Calculated properties

[BEEF-vdW on rev-vdW-DF2 geometries] uncoated RuAl(110) substrate, ordered monolayer of the phosphonic acid C2H7O3P (R-PO(OH)2 → RPO3H* + ½ H2, R = ethyl) (remark: this kind of calculation missed its lab check; r2SCAN+rVV10's magnetism here may be an artefact): preferred areal density based on per-molecule energy (3.19 versus 3.99) = 3.19 molecules/nm²
[r2SCAN on HSE06 geometries] monoclinic zirconia (P2_1/c, #14), iridium at the zirconium position, charge 0, spin 1/2, about C1 symmetry, nucleus: Zr with 7 O at 2.05 to 2.26 Å, 3.2 Å from the atom with the most spin (remark: not checked against measurements): ⁹¹Zr quadrupole coupling constant CQ = -19.4 MHz
[r2SCAN meta-GGA] non-crystalline In–Ga–Zn oxide with [In]:[Ga]:[Zn] = 5:1:6, O atom (bonded to 3 In and 1 Zn at 2.00 to 2.23 Å), defect-free, melt-quenched sample 7 (remark: such values missed their lab check; a learned potential made the glass): nuclear quadrupole coupling constant C_Q of ¹⁷O = 2.14 MHz, quadrupole asymmetry parameter η = 0.28
[HSE06 hybrid DFT] aluminum nitride, carbon at the nitrogen position complexed with titanium at the aluminum position, charge -1, spin 1/2, about Cs symmetry, nucleus: Ti with 1 C at 1.93 Å and 3 N at 2.02 to 2.10 Å, part of the defect and with the most spin (remark: not checked against measurements; the sign means little, as η is near 1): nuclear quadrupole coupling constant CQ of ⁴⁷Ti = -32.1 MHz, η = 0.95